Computed values

Task: estimate the transition-state theory on HSE06-D3(BJ)//r²SCAN+rVV10 with a ωB97M-V cluster correction result for the reaction O-VCl3* + NH3 → O-VCl2(NH2)* + HCl (co-reactant's ligand exchange; following O-H* + VCl4 → O-VCl3* + HCl; the grafted V is bonded to one O and one OH of the surface) on α-cristobalite SiO2(101) with 4.9 single silanols per nm² (1.63 nm² cell) (remark: r2SCAN+rVV10 missed its lab check on barriers; a lower path may exist).
Answer: log10 r (r in s⁻¹ per free site), from the gas phase at 1 Torr and 400 °C -1.4, common logarithm of the rate constant in s⁻¹ for the adsorbed reactant to cross the barrier at 100 °C -10.1, common logarithm of the rate constant in s⁻¹ for the adsorbed reactant to cross the barrier at 200 °C -5.4, common logarithm of the rate constant in s⁻¹ for the adsorbed reactant to cross the barrier at 300 °C -2.4 and common logarithm of the rate constant in s⁻¹ for the adsorbed reactant to cross the barrier at 400 °C -0.2

Q: What does r²SCAN-D4/SMD//B3LYP-D4 give for the wet-chemical oxidation by aqueous H2SO5 of the Si-Si bond of SiHF-Si on a Si(100)-like edge of a 10-atom Si cage cluster passivated with H (stepwise oxidation mechanism, with 3 additional explicit waters, etchant as a preformed complex at 1 M) (remark: this method missed its lab check)?
A: The activation free energy at 25 °C (largest rise from the reactants or any earlier minimum) is 82.8 kJ/mol and the log10 of the pseudo-first-order Eyring rate constant per bond in s⁻¹ at 25 °C and 1 mol/L preassociated etchant is -1.7.

Task: estimate the r²SCAN-D4//ωB97X-D3(BJ) result for the gas-phase ligand exchange Ir(hfac)(CO)2 + Zn(C2H5)2 → Ir(C2H5)(CO)2 + Zn(C2H5)(hfac) (hfac: hexafluoroacetylacetonate) (remark: not checked against measurements; DFT didn't confirm the whole path; the saddle lies below the separated products; part of the path wasn't followed, so the barrier may be higher).
Answer: 298 K enthalpy of the transition structure on the singlet PES relative to infinitely separated reactants 11.2 kJ/mol

Task: estimate the B3LYP-D4/C-PCM result for the second transition state in the aqueous cleavage of the Si-O bond of Si(OH)3-OGe(OH)3 (a cluster model of SiGe's oxide) by HF with H3PO4 (3 further explicit waters, etchant at 1 mol/L, its parts already together, associative path; at this point: H transfer).
Answer: Si–O distance to the leaving group 1.821 angstrom and magnitude of the imaginary vibrational frequency 485 cm⁻¹

Task: estimate the RPBE result for O on N's site next to interstitial H in h-BN (P63/mmc) (at the measured lattice, charge 0, Cs symmetry).
Answer: d(H–B) at the defect 1.194 angstrom and average O–B bond length over 2 bonds to the defect O 1.444 angstrom

Task: estimate the LDA result for phosphorus-substituted Al0.67Sc0.33N in the wurtzite structure at an anion-site concentration of 4.17% (stress-free, single Al32Sc16P2N46 special quasirandom structure, collective polarization reversal through the hexagonal-BN-like intermediate) (remark: the same calculation in r2SCAN+rVV10 missed its lab check; real films switch at far lower fields).
Answer: forward intrinsic coercive field (maximum-slope estimate from the switching path) 21.9 MV/cm and backward intrinsic coercive field (maximum-slope estimate from the switching path) 22.2 MV/cm

Task: estimate the HISS result for a Se_O center in monoclinic ZrO2 (O site surrounded by 3 Zr atoms averaging 2.09 Å away, m_tot(q = +4) = 0 μB, m_tot(q = +3) = 1 μB, q = +4 not in its ground-state configuration) (remark: it has rearranged away from the named sites; one charge is never the lowest (negative U); such values missed their lab check).
Answer: emission FWHM at 0 K for electron capture in charge state +4 0.50 eV

Q: What does LAK on r²SCAN geometries give for an O atom (bonded to 3 Ga; 3.26 Å from the defect) at interstitial H (charge -1; as a hydroxyl; nearest metals Ga at 2.4 Å, Ga at 2.5 Å, Ga at 2.6 Å, Ga at 2.6 Å and Ga at 2.9 Å) in amorphous Ga2O3 (remark: such values missed their lab check; a learned potential made the glass; metals trap two of the electrons; includes a lasting rearrangement of the glass)?
A: The ¹⁷O quadrupolar coupling constant C_Q is 3.70 MHz.

Task: estimate the PBE0-D3(BJ)//ωB97X-D3(BJ) result for the gas-phase reaction GeH3NH2 + NH3 → GeH2(NH2)2 + H2 (remark: the same calculation in ωB97M-V missed its lab check on activation energies).
Answer: Δ‡H at 298 K (singlet PES, referenced to separated reactants) 164.4 kJ/mol

Q: What does PBEsol give for Y at the Mo Σ3 (112) symmetric tilt GB with [1-10] tilt axis (bcc) (1 solute atom per 0.73 nm²) (remark: the same calculation in r2SCAN missed its lab check)?
A: The min E_seg vs. substitutional solute in bulk Mo (E_seg < 0: segregation favored) is -0.15 eV.

Q: What does PBEsol + Kubo-Greenwood give for randomly located aluminum vacancy defects (V_Al) in CoAl (Pm-3m, No. 221) (defect site fraction 11.8/100 overall, 24% on Al sites, FM initial guess, static ions, mean over x, y and z) (remark: not fully relaxed)?
A: The spin-resolved residual resistivity for spin aligned with the starting magnetization is 150 uOhm cm and the spin-down residual resistivity (spin antiparallel to the initial moments) is 220 uOhm cm.

Q: What does dielectric-dependent r²SCAN hybrid on r²SCAN geometries give for the In vacancy at the P core of the 30° Shockley partial in InP (F-43m) (Burgers vector 1/6⟨112⟩, line along ⟨110⟩, glide plane (111), core structure: glide set, with its core atoms paired along the line, one defect per 16.7 Å of line) (remark: the same calculation in r2SCAN missed its lab check in Si; includes the potential of a charged line, which depends on the cell; a neighbour fills the vacancy at the core or in the bulk)?
A: The defect–dislocation binding energy for q = +1, positive for attraction is 0.99 eV.

Q: What does detailed balance with unit sticking on r²SCAN+rVV10//rev-vdW-DF2 give for SiCl3I adsorbed on Ni/Si-terminated NiSi(010) (axes b < a < c) (remark: the same calculation in rev-vdW-DF2 missed its lab check on binding energies)?
A: The desorption rate constant at 200 °C, log10(k/s⁻¹) is 10.0, the desorption rate constant at 300 °C, log10(k/s⁻¹) is 11.1 and the desorption rate constant at 400 °C, log10(k/s⁻¹) is 11.8.

Task: estimate the r²SCAN+rVV10 result for the reaction SiH3(NiPr2) → SiH3* + NiPr2* (dissociative adsorption) on clean Si(100) p(2×2) with buckled dimers (simulation box cross-sectional area: 1.18 nm2).
Answer: outward dipole change Δμ per cell (TS − initial surface) 0.48 e Å and Hirshfeld partial charge of the reacting N at the TS -0.12 e

Q: What does rev-vdW-DF2 give for scission of surface-bound Hf(NH2)Br3 into surface-bound HfBr3 and NH2 on the Hf/N termination of HfN(100) (remark: this method puts whole depositions too far uphill)?
A: The reaction energy for separately adsorbed reactants and products is 1.39 eV.

Task: estimate the rev-vdW-DF2 result for an atomic Cl adsorbate on the Si termination of NbSi2(10-12) after preadsorption of CH3 to a surface density of 7.8 per nm² (slab area 1.53 × 10⁻¹⁴ cm² per cell) (remark: this method missed its lab check on clean surfaces; the surface itself rearranges; may include a further rebuilding of the surface).
Answer: ΔE_ads (negative for stable adsorption) -3.49 eV and adsorption energy difference from the bare surface (positive if weaker) 0.24 eV

Task: estimate the G₀W₀@r²SCAN + r²SCAN relaxation energies result for Sn on S's site in Zn4SeS3 (P-43m) (an ordered alloy) (remark: an unsure finite-size correction; the host's gap may be too narrow; not converged with the cell's size; not checked against measurements).
Answer: (+4/+2) defect level above the top of the valence band 0.64 eV

Q: What does binary-encounter-Bethe (BEB) theory on Hartree-Fock orbitals with an ωB97M-V threshold give for gaseous CrCpF (name: (cyclopentadienyl)fluorochromium) (remark: not checked against measurements)?
A: The total electron impact ionisation cross-section at 8 eV is 0.0642 Å², the total electron impact ionisation cross-section at 10 eV is 0.408 Å², the total electron impact ionisation cross-section at 12 eV is 1.07 Å², the total electron impact ionisation cross-section at 15 eV is 2.05 Å², the total electron impact ionisation cross-section at 20 eV is 4.73 Å² and the total electron impact ionisation cross-section at 30 eV is 9.06 Å².

Q: What does harmonic transition-state theory on optB88-vdW//rev-vdW-DF2 give for the elementary step HCOOH* → CHOH* + O* on EtCp-covered Ir(211) (1.6 EtCp nm⁻²) (slab area 1.82 × 10⁻¹⁴ cm² per cell) (remark: the same calculation in rev-vdW-DF2 missed its lab check on clean surfaces' barriers)?
A: The log10 k_fwd (s⁻¹) at 200 °C is 5.6, the log10 k_fwd (s⁻¹) at 300 °C is 6.8, the log10 k_fwd (s⁻¹) at 400 °C is 7.7 and the log10 of the site-normalized backward rate constant in s⁻¹ at unit coverages, 300 °C is 1.1.

Task: estimate the HSE06 result for O interstitial near the amorphous HfO2/amorphous InGa3Zn2O8 interface (amorphous HfO2 layer, 0.7 Å away from interface 1, bonded to 1 oxygen when the charge is +2, and to 2 hafnium and 2 zinc when it is -2) (remark: one site in one model; a metastable level; includes a wider rearrangement of the stack; this method missed its lab check; includes rebonding).
Answer: E − E_V of amorphous InGa3Zn2O8 for the vertical -1 → -2 transition 3.40 eV, structural relaxation energy after vertical charging, q = -1 to q = -2 1.86 eV and total mass-weighted displacement, -1/-2 9.5 amu^½ Å

Task: estimate the DD-RSH-CAM result for a Pt_i center in ferroelectric LiNbO3 (R3c, No. 161) (remark: a lower state may be missing; spin-orbit coupling matters here, and is left out; less sure for a partly filled d or f shell; an unsure finite-size correction; the carriers may be the host's own; a charge may not be stable; the guest may have taken a host atom's site; this method missed its lab check).
Answer: (+6/+5) defect level above the top of the valence band 1.20 eV and (+6/+5) defect level below the bottom of the conduction band 4.99 eV

Task: estimate the r2SCAN result for migration of the Ca_Mg–Va_Mg pair in periclase (MgO) (path: the lowest for long-range travel, charge -2) (remark: a rival form or path lies close; not checked against measurements).
Answer: migration barrier at a hydrostatic volumetric strain of -1.5% 2.396 eV, migration barrier at a hydrostatic volumetric strain of +1.5% 2.304 eV, minimum hopping barrier among orientations at ε_biaxial = -2% in the (001) plane 2.269 eV, minimum hopping barrier among orientations at ε_biaxial = +2% in the (001) plane 2.053 eV, E_m under [110] uniaxial stress at -1% strain (most favourable orientation) 2.301 eV and E_m under [110] uniaxial stress at +1% strain (most favourable orientation) 2.161 eV

Q: What does r²SCAN ΔSCF on r²SCAN+rVV10 geometries give for a Cl atom (in a molecule with no bond to the surface; bonded to Cl) of intact adsorbed Cl2 on β-Si3N4 (0001) facet functionalized with NH2 at 6.0/nm² and NH at 6.0/nm² (coverage = 0.67/nm2) (remark: not checked against measurements; less sure, as electrons probably drifted into a level that the hole pulls down; a charge-transfer final state, so the main line may lie higher)?
A: The BE(Cl 2p3/2) − BE(Cl 2p3/2, Cl bonded to Cl in Cl2 gas) is -5.59 eV and the final-state relaxation contribution to the Cl 2p3/2 chemical shift referenced to Cl bonded to Cl in the free Cl2 molecule is -2.63 eV.

Task: estimate the PBEsol on rescaled r²SCAN geometries result for an added chlorine atom in amorphous Ru37Ta37N26 (in one cell, at the highest saddle of the easiest endless path, with nearby atoms Ru 2.23, Ru 2.26, Ta 2.37, Ta 2.40, Ru 2.48, Ta 2.90 Å away, without zero-point energy) (remark: not checked against measurements; a most stable site has a host atom moved to another place, and a lower one may have been missed; an unconverged hop may be higher; for H in metallic glasses such barriers are mostly above the measured ones; a learned potential made the glass).
Answer: diffusion barrier 3.15 eV